We ran r²SCAN+rVV10 on ordered MoGe₀.₅Si₁.₅ [P4mm] (remark: doubtful: it includes the strain energy of another functional's geometry) and found that its formation energy is -0.38 eV/atom.
We ran rVV10 on a Mo dopant on an In site (site 1 of 3) in In₇Te₁₀ [R32] (1 in 14) and found that its theoretical widest gap in the density of states around EF is 0.264 eV and its theoretical energy of the lowest unoccupied state relative to the highest occupied state is 0.000 eV.
We ran PET-MAD-S 1.6 (machine-learned potential) on a Sn dopant on an In site (12-fold site) in Ag₇Cu₂In₃ [Pm] (1 in 9) and found that its substitutional energy is 0.29 eV.
We ran r²SCAN on Hf4AlC2Se [P-6m2] and found that its formation energy is -1.05 eV/atom.
We ran r²SCAN+D3(BJ) on Sc₃ZnN (101̄0) [R3̄c] (7.1 Å film) and found that its E_vac − EF is 3.13 eV.
We ran r²SCAN on V₃MoRu₁₂ [Imm2] and found that its G_VRH is 130.6 GPa, its Hill-averaged Young's modulus is 341.7 GPa, its maximum zone-centre vibrational frequency of the computational cell is 265.3 cm⁻¹, its Hill-averaged Poisson ratio is 0.308, its longitudinal sound velocity vl (polycrystalline) is 6.494 km/s and its transverse elastic wave velocity in the polycrystal is 3.422 km/s.
When a sheet of SrPb2O2Cl2 [C2/m] (2 layers) is calculated with rVV10, the electron effective mass m* is 0.55 m0.
When a neutral Si antisite on the Mg site (4-fold site) in ordered Mg₂Sn₀.₅Si₀.₅O₄ [C2/m] (28-atom cell, from the pure elements) is calculated with PBEsol, the energy of formation is 3.87 eV.
When BaPdGeSi2 [I4mm] is calculated with LDA, the mean density of states in a window of roughly ±0.4 eV centred on EF is 0.344 states/eV per atom.
We ran B3LYP on a neutral S vacancy (site 1 of 3) in ordered Cd₀.₈Hg₀.₂S₀.₆Te₀.₄ [Cm] (30-atom cell) and found that its theoretical widest gap in the density of states around EF is 1.922 eV and its theoretical energy of the lowest unoccupied state relative to the highest occupied state is 1.922 eV.
We ran PBEsol on the (110) surface of Ag4Cu3 [C2/m] (10.9 Å film) and found that its E_vac − EF is 4.42 eV.
When a slab model of the (0001) surface of HfTa₂Nb₂ (about 10 Å thick (on the ordered crystal's own axes), with V for the outermost Ta) is calculated with HSE06 (remark: doubtful: the result may owe much to the strain of another method's geometry), the E_vac − EF is 4.23 eV.
We ran r²SCAN on a neutral La vacancy (14-fold site) in La₅GeSi₂ [Fmmm] (32-atom cell, from the pure elements) and found that its energy of formation is 0.63 eV.
We ran PBEsol on Sc₆RuCo (100) [I4/mmm] (6.7 Å film) and found that its surface energy σ is 1.39 J/m2.
When Hf substituting for Nb (next to 4 Mo and 4 Rh) in Nb4Mo3Rh [Pmmm] (1 in 16) is calculated with r²SCAN, the mean density of states in a window of roughly ±0.4 eV centred on EF is 0.621 states/eV per atom.
When Pt substituting for Ru in SrRuIrSi2 [I-4m2] (1 in 5) is calculated with PBEsol, the mean density of states in a window of roughly ±0.4 eV centred on EF is 0.362 states/eV per atom.